DFT results

When the reaction O-H* + Ru(acac)3 → O-Ru(acac)2* + Hacac (Ru(acac)3 = tris(acetylacetonato)ruthenium) at a full inhibitor layer of acetic acid (bound by AcOH + OH* → C2H3O2* + H2O; 3.4 per nm²), less one molecule per cell, on amorphous SiO2 with 4.1 OH per nm² (1.45 nm² cell, gas at 10 Pa) is calculated with transition-state theory on optB88-vdW//r²SCAN+rVV10 (remark: not checked against measurements; from a constrained structure, not a true saddle; one patch of a glass that a learned potential made; the slab has a lower form; the top may be a constrained point on the way into the layer; with estimated vibrations), the lg of the reactive collision probability at the surface at 250 °C is -10.4.

When ZrCl4 adsorbed on a full inhibitor layer of (dimethylamino)trimethylsilane (bound by SiMe3(NMe2) + H* → SiC3H9* + C2H7N; 2.5 per nm²) on amorphous HfO2 with 6.7 OH per nm² (1.19 nm² cell) is calculated with transition-state theory on r²SCAN+rVV10 (remark: not checked against measurements; one patch of a glass that a learned potential made; with estimated vibrations), the k_B T² d ln k_des/dT for molecular desorption at 250 °C is 1.21 eV, the base-10 logarithm of the Arrhenius A factor for non-dissociative desorption in s⁻¹ at 250 °C is 19.0, the log10[k_des,mol (s⁻¹)] at 150 °C is 4.6, the log10[k_des,mol (s⁻¹)] at 250 °C is 7.3 and the log10[k_des,mol (s⁻¹)] at 350 °C is 9.2.

When MoCl5 adsorbed on a full inhibitor layer of pentanenitrile (bound by BuCN → C5H8N* + ½ H2; 2.8 per nm²) on bare TiN(100) surface (A = 1.78 nm², P = 10 Pa) is calculated with transition-state theory on rev-vdW-DF2//r²SCAN+rVV10 (remark: not checked against measurements; with estimated vibrations), the log10 of the equilibrium fractional coverage by the intact molecule at 400 °C, ignoring reactions is 0.0.